crystal & space group & case & functional & remark & result \\
\hline
La3Cu8Zn & P3m1 & neutral Zn-on-Cu antisite (next to 6 Cu, 5 La and 1 Zn), 36-atom cell, from the pure elements & PBEsol & - & defect formation energy -0.35 eV \\
IrAu8 & I4/mmm & Cu substituting for Au (next to 11 Au and 1 Ir), 12.5% Cu & r2SCAN & - & density of states within about 0.4 eV of the Fermi level 0.507 states/eV per atom \\
MgAg$_2$GeO$_4$ & No. 82 & - & HSE06 & - & mean electron mass 0.33 electron masses \\
In5P4As & R-3m & (11-20) surface, 3.9 Å film & r²SCAN+SOC & - & density of states within about 0.2 eV of the Fermi level 0.186 states/eV per atom \\
orthorhombic barium orthosilicate & No. 62 & Rb replacing Ba (7-fold site), 1/8 substitution & SCAN & - & net spin moment of the cell 0.999 μB; largest spin moment on one atom 0.216 μB \\
NbW$_3$S$_7$Te & No. 156 & - & BEEF-vdW & - & density of states within about 0.4 eV of the Fermi level 0.231 states/eV per atom \\
Sc$_4$MgCdS$_8$ & No. 216 & - & LDA & - & volume 20.9 Å³ per atom \\
Ga$_3$PAs$_2$ (100) & No. 5 & 11.8-Å-thick slab & vdW-DF-cx & doubtful: it includes the strain energy of another functional's geometry & surface energy 0.87 J/m² \\
Sc4Rh2CoPd & R-3m & (10-10) surface, 6.5 Å film & HISS & - & density of states within about 0.2 eV of the Fermi level 0.420 states/eV per atom \\
B20 iron monosilicide & - & Sc replacing Fe, 1/32 substitution & r²SCAN+rVV10 & doubtful: the moment doesn't fit the electron count, so bands are partly filled on this k-mesh & net spin moment of the cell 28.5 μB; largest spin moment on one atom 1.858 μB \\
InAl$_5$SbAs$_5$ & No. 6 & - & r2SCAN & - & mean distance from Sb to its 4 nearest neighbours 2.617 Å; mean distance from As to its 4 nearest neighbours 2.509 Å \\
Mg$_2$TaN$_3$ & No. 12 & - & PBEsol & without LO-TO splitting & top optical phonon 713 cm⁻¹ \\
Au$_2$Pd$_3$Sn$_2$ (001) & No. 12 & 13.0-Å-thick slab & r2SCAN & - & mean distance to the nearest neighbour 2.721 Å; distance between the film's outermost nuclei 11.47 Å; shortest distance between two atoms 2.687 Å \\
W$_3$Ga & No. 223 & Al replacing Ga, 1/8 substitution & r2SCAN & - & lattice constant a 4.973 Å; mean distance from the doped site to its 12 nearest neighbours 2.777 Å; change in volume per atom 0.031 % \\
FeCoPd$_4$ & No. 123 & - & r2SCAN & - & theoretical band gap 0.00 eV \\
Pt2B & P63/mmc & (10-11) surface, 9.8 Å film & HSE06 & - & work function 5.15 eV \\
Ta$_2$Mo (100) & No. 12 & 4.0-Å-thick slab & PBEsol & - & work function 4.20 eV \\
lanthanum zinc titanate (La$_2$ZnTiO$_6$) & No. 14 & (010) surface plane, 5.6-Å-thick slab & r²SCAN+rVV10 & - & electron affinity 1.88 eV \\
TiCu$_8$ & No. 139 & - & r2SCAN & - & energy of formation 0.02 eV per atom \\
Co$_6$LiZnGa$_4$ & No. 139 & - & PBEsol & - & energy of formation -0.19 eV per atom \\
TiAuZn$_2$ (110) & No. 216 & 11.0-Å-thick slab & rev-vdW-DF2 & - & theoretical band gap 0.00 eV \\
In$_2$B$_2$PAs$_3$ (010) & No. 8 & 9.3-Å-thick slab & PBEsol & - & ionization potential 4.40 eV \\
Li$_4$Cl$_3$Br & No. 221 & - & r2SCAN & - & onset of strong absorption (10 per μm) 7.439 eV; reflectance at 589 nm 8.040 %; refractive index at 589 nm 1.792; extinction coefficient at 589 nm 0.000; refractive index at 193 nm 2.170; extinction coefficient at 193 nm 0.000 \\
In & I4/mmm & Nb substituting for In, 1 in 32 & PBEsol+DMFT & - & largest lasting moment of a d shell in the paramagnet 0.359 μB; largest instantaneous moment of a d shell 1.906 μB \\
NiAgCu$_4$Al$_2$ (11-20) & No. 160 & 4.1-Å-thick slab & PBEsol & - & work function 4.57 eV \\
Ti3S4Se2 & P3m1 & neutral S vacancy (site 4 of 4), 36-atom cell & HLE17 & - & density of states within about 0.4 eV of the Fermi level 0.489 states/eV per atom \\
RhCo$_5$Ni (11-20) & No. 160 & 3.8-Å-thick slab & r2SCAN & - & net moment 1.67 μB per atom \\
CsRb3KNaAs2 & P3m1 & - & PBEsol & - & energy of formation -0.30 eV per atom \\
La$_4$YCu$_5$ & No. 123 & - & PET-OMat-S (machine-learned potential) & - & lowest optical phonon at the zone centre (negative if imaginary) 30.78 cm⁻¹ \\
Sc$_5$PdNi$_4$ (110) & No. 123 & 4.5-Å-thick slab & HSE06 & - & theoretical band gap 0.00 eV \\
Hf$_2$NiC (110) & No. 63 & 13.1-Å-thick slab & PBEsol & - & work function 3.46 eV \\
LiBaP (11-20) & No. 187 & 4.4-Å-thick slab & r2SCAN & - & surface energy 0.53 J/m² \\